Computed values

When one impact of a neutral 25 eV Xe atom on amorphous SiO2 with 4.1 Si-CH3 per nm² (incident along the normal, aimed at a point 0.1 Å from the highest Si atom, on a line that passes 1.28 Å from H 1.7 Å above the top and 1.40 Å from C 0.8 Å above the top, slab at 0 K, depths below the host's highest atom, negative above it) is calculated with r2SCAN molecular dynamics (remark: one trajectory, not a mean; a learned potential made the glass), the depth of the projectile (at 1.3 fs) is -4.80 Å, the depth of the projectile (at 11.8 fs) is -4.16 Å, the depth of the projectile (at 22.3 fs) is -3.53 Å, the depth of the projectile (at 32.8 fs) is -2.90 Å, the depth of the projectile (at 44.8 fs) is -2.23 Å and the depth of the projectile (at 56.8 fs) is -1.61 Å.
We ran r2SCAN molecular dynamics on one impact of a neutral 25 eV Ar atom on W(110) loaded with 14.2 F per nm², starting from the bare surface (at normal incidence, aiming point 0.1 Å from the highest-lying atom (F), impact line 0.08 Å from F 1.6 Å higher than the top and 1.37 Å from W at the top, slab temperature 0 K, depths taken below the host's highest atom, negative above it) (remark: one trajectory, not a mean) and found that its depth of the projectile (at 1.2 fs) is -4.80 Å, its depth of the projectile (at 7.1 fs) is -4.15 Å, its depth of the projectile (at 13 fs) is -3.51 Å, its depth of the projectile (at 20.5 fs) is -2.83 Å, its depth of the projectile (at 21.8 fs) is -2.74 Å and its depth of the projectile (at 48.7 fs) is -2.34 Å.
When one impact of a neutral 25 eV Xe atom on bare Mo(110) surface (projectile launched perpendicular to the surface, aimed to miss top-layer molybdenum by 0.87 Å and molybdenum 2.1 Å deep by 0.84 Å, 0 K substrate, depths taken from the highest host atom, negative above it) is calculated with r2SCAN molecular dynamics (remark: one trajectory, not a mean), the depth of the projectile (at 60.9 fs) is -1.28 Å, the depth of the projectile (at 104.4 fs) is -0.98 Å, the depth of the projectile (at 187.6 fs) is -1.76 Å, the depth of the projectile (at 271.6 fs) is -2.93 Å, the depth of the projectile (at 349.6 fs) is -4.18 Å and the depth of the projectile (at 421.6 fs) is -5.36 Å.
We ran r2SCAN molecular dynamics on one impact of a neutral 25 eV Ar atom on initially bare TiN(100), after 11.2 exchanges per nm² of N for 2 O (incident along the normal, aimed at a point 0.1 Å from the highest Ti atom, on a line that passes 0.10 Å from Ti at the top and 1.69 Å from O 0.4 Å above the top, slab at 0 K, depths below the host's highest atom, negative above it) (remark: one trajectory, not a mean) and found that its depth of the projectile (at 46.7 fs) is -1.66 Å, its depth of the projectile (at 63.4 fs) is -2.25 Å, its depth of the projectile (at 81.5 fs) is -2.91 Å and its depth of the projectile (at 98.3 fs) is -3.52 Å.
We ran r2SCAN molecular dynamics on one impact of a neutral 50 eV Ar atom on reconstructed β-Si3N4(0001) without any termination (incident at 75° from the normal, on a line that passes 0.98 Å from N at the top and 1.38 Å from Si 0.6 Å below the top, slab at 0 K, depths below the host's highest atom, negative above it) (remark: one trajectory, not a mean) and found that its depth of the projectile (at 25.9 fs) is -2.21 Å, its depth of the projectile (at 30.1 fs) is -2.06 Å, its depth of the projectile (at 53.9 fs) is -1.32 Å, its depth of the projectile (at 75 fs) is -1.67 Å, its depth of the projectile (at 99.2 fs) is -2.45 Å and its depth of the projectile (at 128.1 fs) is -3.46 Å.
We ran r2SCAN molecular dynamics on one impact of a neutral 25 eV Ar atom on monolayer of WS2 (incident along the normal, on a line that passes 0.49 Å from S at the top and 1.42 Å from W 1.6 Å below the top, slab at 0 K, depths below the host's highest atom, negative above it) (remark: one trajectory, not a mean) and found that its depth of the projectile (at 1.2 fs) is -3.67 Å, its depth of the projectile (at 7.1 fs) is -3.02 Å, its depth of the projectile (at 13.1 fs) is -2.37 Å, its depth of the projectile (at 19.4 fs) is -1.73 Å, its depth of the projectile (at 25.6 fs) is -1.24 Å and its depth of the projectile (at 29.6 fs) is -1.03 Å.
We ran r2SCAN molecular dynamics on one impact of a neutral 25 eV Kr atom on Si0.5Ge0.5(100)-(2×1):Cl surface with one Cl bonded to each dimer atom (normal incidence, b(Cl) = 0.53 Å and b(Ge) = 1.22 Å, with Cl 2.0 Å above the top and Ge at it, Ts = 0 K, depth counted from the highest atom of the host, positive below) (remark: one trajectory, not a mean) and found that its depth of the projectile (at 1.3 fs) is -5.79 Å, its depth of the projectile (at 9.8 fs) is -5.14 Å, its depth of the projectile (at 18.5 fs) is -4.49 Å, its depth of the projectile (at 27.5 fs) is -3.85 Å, its depth of the projectile (at 33.7 fs) is -3.47 Å and its depth of the projectile (at 41.1 fs) is -3.15 Å.
When one impact of a neutral 25 eV Ar atom on Si(111) surface terminated by one H per top-layer Si, after replacement of 7.8 per nm² of the H by Br (θ = 0°, impact point 0.1 Å from the uppermost Si atom, impact parameter 0.10 Å to an Br at +2.2 Å and 0.10 Å to an Si at 0 Å relative to the top, Ts = 0 K, depth positive below the highest host atom, negative above) is calculated with r2SCAN molecular dynamics (remark: one trajectory, not a mean), the depth of the projectile (at 48.1 fs) is -4.31 Å.